DFT results

| Compound | Symmetry | Functional | Remark | Enthalpy of mixing ΔH_mix from the Cmcm end members CsLiSe and CsLiS [meV per atom] |
|---|---|---|---|---|
| ordered CsLiSe0.5S0.5 | P-1 | AM05 | doubtful: it includes the strain energy of another functional's geometry | 1.225 |
| Cs4Li4Se3S | Cm | WC | doubtful: it includes the strain energy of another functional's geometry | 1.064 |